Computed values

DFT-HSE06 gives Ga<sub>3</sub>AlSb<sub>4</sub> [P-43m, #215] a calculated minimum direct band gap of 1.10 eV, a calculated SOC-corrected band gap of 0.82 eV and a calculated minimum direct band gap with spin-orbit coupling of 0.86 eV. DFT-HSE06 gives C6H18B10O2 [P-1] a calculated minimum direct band gap of 6.68 eV and a calculated SOC-corrected band gap of 6.68 eV. DFT-HSE06 predicts that Cs<sub>2</sub>Ge<sub>4</sub>O<sub>7</sub> [P-3m1, #164] has a calculated minimum direct band gap of 4.61 eV and a calculated SOC-corrected band gap of 4.46 eV. DFT-HSE06 gives C<sub>5</sub>H<sub>8</sub>N<sub>12</sub>O<sub>5</sub> [P-1, #2] a calculated minimum direct band gap of 3.97 eV and a calculated SOC-corrected band gap of 3.91 eV. DFT-HSE06 predicts that Ba<sub>3</sub>MgPtO<sub>6</sub> [R-3c, #167] has a calculated minimum direct band gap of 4.44 eV, a calculated SOC-corrected band gap of 4.30 eV and a calculated minimum direct band gap with spin-orbit coupling of 4.35 eV. DFT-HSE06 gives AgInCr2O8·2H2O [P-1] a calculated minimum direct band gap of 2.77 eV and a calculated SOC-corrected band gap of 2.74 eV. DFT-HSE06 predicts that Mn(SO2)2(AsF6)2 [Fdd2] has a calculated minimum direct band gap of 4.29 eV. GW (G0W0@r2SCAN) gives Cd<sub>4</sub>ZnS<sub>5</sub> [R3m, #160] a calculated minimum direct band gap of 2.43 eV, a Z<sub>VBM</sub> of 0.77, a renormalisation factor Z at the conduction-band minimum of 0.80, a calculated SOC-corrected band gap of 2.42 eV and a calculated minimum direct band gap with spin-orbit coupling of 2.42 eV. DFT-HSE06 gives CaSc2ZrO6 [R3] a calculated minimum direct band gap of 6.19 eV and a calculated SOC-corrected band gap of 6.12 eV. DFT-HSE06 gives Ce2SF4 [R-3m] a calculated minimum direct band gap of 4.11 eV. DFT-HSE06 gives LaCrO3 [R-3c, No. 167] a calculated minimum direct band gap of 4.49 eV. In the lab, LaCrO3 (orthorhombic, Pnma) shows an optical gap of 3.4 eV (optical measurement). DFT-HSE06 gives Be2I3Cl [Cm] a calculated minimum direct band gap of 5.44 eV, a calculated SOC-corrected band gap of 5.02 eV and a calculated minimum direct band gap with spin-orbit coupling of 5.19 eV. DFT-HSE06 gives BaAg<sub>2</sub>HfF<sub>8</sub> [P2/m, #10] a calculated minimum direct band gap of 4.34 eV, a calculated SOC-corrected band gap of 4.28 eV and a calculated minimum direct band gap with spin-orbit coupling of 4.30 eV. DFT-HSE06 gives Sr<sub>2</sub>AcReO<sub>6</sub> [P-1, #2] a calculated minimum direct band gap of 1.33 eV. DFT-HSE06 predicts that CsPdCr<sub>2</sub>O<sub>8</sub> [P-3, #147] has a calculated minimum direct band gap of 1.82 eV. DFT-HSE06 gives C<sub>12</sub>H<sub>23</sub>BrO<sub>3</sub> [P-1, #2] a calculated minimum direct band gap of 5.70 eV and a calculated SOC-corrected band gap of 5.70 eV.